| compound | symmetry | case | theory | remark | result |
|---|---|---|---|---|---|
| ZnInGaO4 | R3m, No. 160 | Zn-site Mn (Mn_{Zn}), ordered model, charge +1, 4 unpaired electrons | HSE | its small supercell probably lowers the symmetry | shortest Mn–O interatomic distance 1.90 angstrom; k_stretch(Mn–O) for the nearest O 7.5 eV/Å²; interatomic distance r(Mn–O) to the 2nd through 3rd closest O atoms 1.97 angstrom; Mn–O stretching force constant for the 2nd to 3rd nearest O atoms 4.4 eV/Å²; d(Mn–O) for the 4th nearest O atom 1.98 angstrom; Mn–O stretching force constant for the 4th nearest O atom 4.0 eV/Å² |
| monoclinic ZrO2 | P2_1/c, No. 14 | Zr-site Os (Os_{Zr}), charge -2 | r²SCAN | such values missed their lab check, which had only other elements | Zr 3d XPS binding energy shift from the pristine host (initial-state approximation, one atom 2.8 Å away from the defect center) -0.61 eV; initial-state Zr 3d BE shift vs. pristine bulk (one atom at 3.3 Å from the defect center, lower-valued of 2 distinct environments there) -0.49 eV; Zr 3d BE(defective) − BE(pristine), initial state only, single atom, higher-valued of 2 kinds of site at 3.3 Å from the defect centre -0.31 eV; Zr 3d XPS binding energy shift from the pristine host (initial-state approximation, one atom 3.5 Å away from the defect center) -0.36 eV; Zr 3d XPS binding energy shift from the pristine host (initial-state approximation, one atom 3.6 Å away from the defect center) -0.39 eV; Zr 3d XPS binding energy shift from the pristine host (initial-state approximation, one atom 3.7 Å away from the defect center) -0.48 eV |